DFT results

| Compound | Case | Theory | Remark | Result |
|---|---|---|---|---|
| freestanding HfO2 membrane with (201) faces and 8 cation layers, derived from the antipolar orthorhombic Pbca polymorph | indexed on a 10.0 × 5.2 × 5.0 Å cell, bare | LDA on r2SCAN+rVV10 geometries | not checked against measurements | surface energy γ (mean of both faces) 1.85 J m⁻²; total energy relative to the bulk m-phase (P21/c) 563.6 meV per cation; bulk energy of the parent phase with respect to monoclinic P21/c bulk 28.9 meV per cation; magnitude of the vacuum-level offset between the two faces 0.00 eV |
| a free-standing (001) film of 6 cation layers cut from monoclinic (P21/c) Hf0.5Zr0.5O2 | Hf and Zr in alternate planes, with 3 H2O taken up on each face per 27 Å² cell | r2SCAN on r2SCAN+rVV10 geometries | the same calculation in r2SCAN+rVV10 missed its lab check | surface energy γ (mean of both faces, relative to the crystal and free H2O at 0 K) -0.46 J m⁻²; [E(slab + n H2O) − E(bare slab) − n E(H2O)]/n -1.178 eV |